DFT results

HfSi/Si(111) Schottky junction by DFT-r2SCAN => interface energy 0.960 J/m²
Nb5S4 (I4/m, #87) by DFT-r2SCAN => shear modulus 65 GPa, Young's modulus 168 GPa